Calculated properties

O₂ molecule at an interstitial site in amorphous InGaZnO with an In:Ga:Zn ratio of 2:3:1, void-adjacent site where it sits as triplet O₂ in charge state 0, neither O bonded to a metal by DD-PBE0 (remark: a learned potential made the glass; not checked against measurements, and a related check on crystals missed; one site in one model) => effective correlation energy U -0.05 eV
interstitial H near the SiO₂/4H-SiC interfaces on both polar faces, 4.7 Å into the 4H-SiC from interface 2, the C face, (000-1), of 4H-SiC against SiO2, bonded to 1 C + 1 Si at charge +1, bonded to 3 Si at charge -1 by TASK (remark: one site in one model; the same calculation in HSE06 missed its lab check) => effective correlation energy U (charge 0) -1.45 eV
interstitial-type O defect near the boundary of non-crystalline Al₂O₃ on non-crystalline InGa₃Zn₂O₈, 0.9 Å into the amorphous InGa3Zn2O8 from interface 2, bonded to 1 Al + 1 In + 1 O at charge +2, bonded to 1 Ga + 1 In + 1 Zn at charge -2 by TASK (remark: one site in one model; includes a wider rearrangement of the stack; the defect moves or rebonds away from this site; not converged with the cell's size; its depth differs with its charge; the same calculation in HSE06 missed its lab check) => effective correlation energy U (charge 0) 0.69 eV, effective correlation energy U (charge -1) 0.02 eV
nitrogen substituting for oxygen in amorphous indium gallium zinc oxide (In:Ga:Zn = 1:2:1), O site with initial bond lengths O–Ga = 1.95 and 1.98 Å, O–Zn = 2.03 Å, O–In = 2.16 Å by HSE06 (remark: a learned potential made the glass; not checked against measurements, and a related check on crystals missed; a single hole may be bound too weakly; one site in one model) => effective correlation energy U -1.03 eV
a-InGaZnO₄:O_i, site with a peroxo bridge for q = 0, linking two Zn (1.95, 2.06 Å) on one O to Ga (1.90 Å) and In (2.32 Å) on the other by DD-PBE0 (remark: a learned potential made the glass; not checked against measurements, and a related check on crystals missed; a single hole may be bound too weakly; one site in one model) => effective correlation energy U -1.65 eV
nitrogen vacancy near the Si₃N₄/Si(111) interface, layer: amorphous Si₃N₄, distance from interface 2: 5.1 Å, bonded atoms: 3 Si by r2SCAN (remark: one site in one model; not converged with the cell's size; the same calculation in HSE06 missed its lab check) => effective correlation energy U (charge 0) -1.22 eV
O interstitial in an amorphous In-Zn mixed oxide (In:Zn = 1:1 by moles of metal), at a site where it rests at charge 0 as a peroxide ion, with O bonded to Zn at 1.98 Å, Zn at 2.10 Å, In at 2.62 Å, and O bonded to Zn at 2.03 Å, In at 2.11 Å by r2SCAN (remark: a learned potential made the glass; not checked against measurements, and a related check on crystals missed; a single hole may be bound too weakly; one site in one model) => effective correlation energy U -0.08 eV
V_Si near the fully strained Si₀.₅Ge₀.₅/Si(001) heterointerface, z = 7.7 Å into Si₀.₅Ge₀.₅, with z = 0 at interface 1, site surrounded by 2 Ge and 2 Si nearest neighbours by HSE06 (remark: one site in one model; this method missed its lab check) => effective correlation energy U (charge -1) 0.25 eV
interstitial-type O defect near the boundary of non-crystalline HfO₂ on non-crystalline InGaZn₄O₇, d = 1.9 Å from interface 1 into a-HfO₂, first shell: 2 Hf / 1 O (charge +2), 4 Hf (charge -2) by HSE06 (remark: one site in one model; not converged with the cell's size; this method missed its lab check) => effective correlation energy U (charge +1) 0.30 eV
dangling bond of Si3≡Si• type near the Si(001)/HfO₂ interface, depth 0.7 Å in the Si, lower (001) face against HfO₂, interface 2 by HSE06 (remark: one site in one model; this method failed its lab check) => effective correlation energy U (charge 0) 0.16 eV
O₂ molecule at an interstitial site in amorphous InGaZnO with an In:Ga:Zn ratio of 3:1:2, at a site beside a void where it rests at charge 0 as a triplet O2 molecule, with O bonded to Zn at 2.48 Å, and O bonded to In at 2.46 Å by HSE06 (remark: a learned potential made the glass; not checked against measurements, and a related check on crystals missed; one site in one model) => effective correlation energy U 0.24 eV
nitrogen substituting for oxygen in amorphous indium gallium zinc oxide (In:Ga:Zn = 5:1:6), on a host O site, original nearest neighbours Zn (1.90 Å), Zn (1.93 Å) and In (2.09 Å) by DD-PBE0 (remark: a learned potential made the glass; not checked against measurements, and a related check on crystals missed; a single hole may be bound too weakly; one site in one model) => effective correlation energy U 0.29 eV
interstitial O in amorphous In-Ga oxide (In:Ga = 2:1), at a site where it rests at charge 0 as a peroxide ion, with O bonded to Ga at 2.14 Å, In at 2.24 Å, In at 2.44 Å, and O bonded to Ga at 2.05 Å, In at 2.23 Å, In at 2.40 Å, In at 2.63 Å by r2SCAN (remark: a learned potential made the glass; not checked against measurements, and a related check on crystals missed; a single hole may be bound too weakly; one site in one model) => effective correlation energy U -0.15 eV
substitutional nitrogen impurity (N_O) in an amorphous oxide of In and Zn in the atomic ratio 1:3, on the site of a host O formerly bound to Zn (1.96 Å), Zn (1.96 Å), Zn (2.00 Å) and Zn (2.05 Å) by HSE06 (remark: a learned potential made the glass; not checked against measurements, and a related check on crystals missed; a single hole may be bound too weakly; one site in one model) => effective correlation energy U 0.27 eV
nitrogen substituting for oxygen in amorphous indium gallium zinc oxide (In:Ga:Zn = 5:1:3), threefold O site in the pristine host, with Ga at 1.79 Å, Zn at 1.88 Å and In at 2.10 Å by HSE06 (remark: a learned potential made the glass; not checked against measurements, and a related check on crystals missed; a single hole may be bound too weakly; one site in one model) => effective correlation energy U 0.11 eV
interstitial H near the interface of SiO2 on Si(001) under 1.5% biaxial compression, z = 5.7 Å into a-SiO₂ (z = 0 at interface 1), nearest bonded atoms 1 O at q = +1 and 1 Si at q = -1 by HSE06 (remark: one site in one model; this method missed its lab check) => effective correlation energy U (charge 0) -1.33 eV
N vacancy near the interface of a SiO₂ layer on top of Si₃N₄, layer: amorphous Si₃N₄, distance from interface 2: 6.2 Å, bonded atoms: 3 Si by TASK (remark: one site in one model; the same calculation in HSE06 missed its lab check) => effective correlation energy U (charge -1) 0.15 eV, effective correlation energy U (charge -2) 0.14 eV
interstitial O in amorphous In-Ga-Zn oxide (In:Ga:Zn = 1:3:2), at a site where it rests at charge 0 as a peroxide ion, with O bonded to Zn at 1.98 Å, Zn at 2.07 Å, and O bonded to Ga at 1.85 Å, Ga at 2.13 Å by HSE06 (relaxed in HSE06) (remark: a learned potential made the glass; not checked against measurements, and a related check on crystals missed; one site in one model; includes a lasting rearrangement of the glass) => effective correlation energy U -0.40 eV
interstitial O in amorphous In-Ga oxide (In:Ga = 1:2), at a site where it rests at charge 0 as a peroxide ion, with O bonded to Ga at 1.95 Å, In at 2.31 Å, In at 2.54 Å, and O bonded to In at 2.19 Å, In at 2.22 Å, In at 2.49 Å by HISS (remark: a learned potential made the glass; not checked against measurements, and a related check on crystals missed; a single hole may be bound too weakly; one site in one model) => effective correlation energy U -0.20 eV
O vacancy in the vicinity of the a-SiO₂/a-Al₂O₃ interface, layer: amorphous Al₂O₃, distance from interface 1: 2.6 Å, bonded atoms: 3 Al by TASK (remark: one site in one model; a nearby site is lower; a lower state of another sort isn't counted; not converged with the cell's size; a lower structure may be missing; the same calculation in HSE06 missed its lab check) => effective correlation energy U (charge +1) 1.11 eV
interstitial H near the interface of Al2O3 on 4H-SiC(0001), 4.9 Å into the amorphous Al2O3 from interface 1, the Si face, (0001), of 4H-SiC against Al2O3, bonded to 1 O at charge +1, bonded to 2 Al at charge -1 by HSE06 (remark: one site in one model; its depth differs with its charge; this method missed its lab check) => effective correlation energy U (charge 0) -3.49 eV
amorphous indium gallium zinc oxide (In:Ga:Zn = 3:2:1 in atomic ratio) with interstitial oxygen, at a site where it rests at charge 0 as a peroxide ion, with O bonded to In at 2.35 Å, In at 2.38 Å, In at 2.44 Å, and O bonded to In at 2.13 Å, In at 2.17 Å, In at 2.43 Å by DD-PBE0 (remark: a learned potential made the glass; not checked against measurements, and a related check on crystals missed; a single hole may be bound too weakly; one site in one model) => effective correlation energy U -0.02 eV
amorphous indium gallium zinc oxide (In:Ga:Zn = 4:1:1 in atomic ratio) with interstitial oxygen, where at net charge 0 the defect is a peroxide dumbbell, its two O ends bound to In at 2.10/2.37 Å and 2.23/2.28 Å respectively by HSE06 (relaxed in HSE06) (remark: a learned potential made the glass; not checked against measurements, and a related check on crystals missed; one site in one model; a lower form of another sort isn't counted) => effective correlation energy U -1.04 eV
dangling bond of Ge3≡Ge• type near the Ge(001)/Al₂O₃ interface, depth 0.5 Å in the Ge, lower (001) face against Al₂O₃, interface 2 by HSE06 (remark: one site in one model; this method failed its lab check on Si and SiC) => effective correlation energy U (charge 0) 0.40 eV